Q: What does r2SCAN+SOC give for the (11-20) surface of SrMgAu2Ge2 (P-3m1) (11.1 Å film)?
A: The E_vac − E_F is 3.91 eV.

Task: estimate the HSE06 hybrid DFT result for a thin (100)-oriented layer of BaPdSn3 (ca. 10 Å thick).
Answer: E_vac − E_F 3.83 eV

Q: What does HISS give for AgCu5(010) surface (Amm2, no. 38) (film thickness 6.6 Å)?
A: The E_vac − E_F is 4.19 eV.

Task: estimate the r2SCAN+D3(BJ)-ATM result for a sheet of WMo2ReSe8 (Pm) (3 layers).
Answer: E_vac − E_F 3.92 eV

Task: estimate the v2-sregTM result for SrAgAl2Si(010) surface (Imm2, no. 44) (film thickness 6.6 Å).
Answer: E_vac − E_F 3.73 eV

Task: estimate the r2SCAN meta-GGA result for Ba2Mg3Pt2(110) surface (C2/m, no. 12) (film thickness 8.0 Å).
Answer: E_vac − E_F 2.35 eV

Q: What does r2SCAN meta-GGA give for Mg2In7(0001) surface (P-31m, no. 162) (film thickness 14.6 Å) (remark: doubtful: the k-mesh, or the interpolation on it, may be too coarse)?
A: The E_vac − E_F is 4.16 eV.

Q: What does HSE06 hybrid DFT give for a substitutional Sc impurity at the Mo site (site 4 of 5) in a sheet of Mo5Se8Te2 (x_Sc = 10%) (remark: doubtful)?
A: The E_vac − E_F is 5.35 eV.

Task: estimate the r2SCAN meta-GGA result for the (001) surface of Hf2CrN3 (Immm) (13.8 Å film).
Answer: E_vac − E_F 3.75 eV

Q: What does r2SCAN meta-GGA give for Sc5RhAu4(110) surface (P4/mmm, no. 123) (film thickness 7.0 Å)?
A: The E_vac − E_F is 3.59 eV.

Q: What does DFT-LDA give for TiNiCu2(101) surface (P4/nmm, no. 129) (film thickness 8.8 Å)?
A: The E_vac − E_F is 4.85 eV.

Task: estimate the r2SCAN meta-GGA result for TiPo(11-20) surface (P6_3/mmc, no. 194) (film thickness 5.6 Å).
Answer: E_vac − E_F 3.90 eV

Task: estimate the rev-vdW-DF2 result for BaSrGe3(001) surface (Cmcm, no. 63) (film thickness 8.4 Å).
Answer: E_vac − E_F 3.27 eV

Task: estimate the WC result for BaPtTe(11-20) surface (P6_3/mmc, no. 194) (film thickness 9.2 Å).
Answer: E_vac − E_F 3.02 eV

Q: What does AM05 give for Ge4C(110) surface (C2/m, no. 12) (film thickness 10.8 Å) (remark: doubtful)?
A: The E_vac − E_F is 4.23 eV.

Q: What does DFT (PBEsol) give for Pt4NiCu4(001) surface (I4/mmm, no. 139) (film thickness 5.5 Å)?
A: The E_vac − E_F is 5.25 eV.

Task: estimate the r2SCAN meta-GGA result for BaPdAg2Ga4(10-10) surface (R-3m, no. 166) (film thickness 5.1 Å).
Answer: E_vac − E_F 3.66 eV

Task: estimate the DFT (PBEsol) result for VP(110) surface (I4_1md, no. 109) (film thickness 13.3 Å).
Answer: E_vac − E_F 4.23 eV

Task: estimate the r2SCAN meta-GGA result for RuSn4(110) surface (Ccce, no. 68) (film thickness 10.9 Å) (remark: doubtful: the cells may differ in a second way, such as a distortion that only some of them made, so their differences needn't come from the stated change).
Answer: E_vac − E_F 4.34 eV

Q: What does MS-PBEl give for the (100) surface of VMo4 (C2/m) (6.3 Å film)?
A: The E_vac − E_F is 3.93 eV.

Q: What does r2SCAN meta-GGA give for Sc4RhPd3(110) surface (P4/mmm, no. 123) (film thickness 9.1 Å)?
A: The E_vac − E_F is 3.70 eV.

Q: What does r2SCAN meta-GGA give for CaLa(110) surface (P4/nmm, no. 129) (film thickness 10.5 Å)?
A: The E_vac − E_F is 2.75 eV.

Task: estimate the DFT (PBEsol) result for SrLaIr2Ge4(010) surface (Amm2, no. 38) (film thickness 4.4 Å).
Answer: E_vac − E_F 3.00 eV

Task: estimate the HSE06 hybrid DFT result for a thin (110)-oriented layer of Y2CuGa (ca. 7 Å thick).
Answer: E_vac − E_F 3.68 eV